{"formula": "SrAg2GeSi", "sg": "I4mm", "xc": "DFT-r2SCAN", "average DOS within approximately ±0.2 eV of the Fermi level [states/eV per atom]": 0.287, "Drude plasma energy ħω_p averaged over directions [eV]": 5.309, "ab-plane unscreened plasma frequency [eV]": 4.934, "intraband plasma energy for polarisation parallel to the c axis [eV]": 5.990, "mean ρ_0 × λ over crystal directions [10⁻¹⁶ Ω m²]": 15.77, "ab-plane ρ × λ [10⁻¹⁶ Ω m²]": 17.97}
{"formula": "Ti2VSi2", "sg": "P4/mbm", "case": "+1% uniaxial strain along [110], other dimensions held", "xc": "LDA (VWN)", "average DOS within approximately ±0.2 eV of the Fermi level [states/eV per atom]": 0.572}
{"formula": "ScSbSe", "sg": "P4/nmm", "xc": "DFT-PBEsol", "average DOS within approximately ±0.2 eV of the Fermi level [states/eV per atom]": 0.396, "Hill-averaged shear modulus G_H [GPa]": 41.03, "Young's modulus E in the Hill approximation [GPa]": 100.8, "C11 [GPa]": 137.4, "C12 [GPa]": 49.12, "C13 [GPa]": 18.74}
{"formula": "Y2CuIn", "sg": "Fm-3m", "xc": "WC", "average DOS within approximately ±0.2 eV of the Fermi level [states/eV per atom]": 0.863, "mean Fermi speed [10⁵ m/s]": 2.197}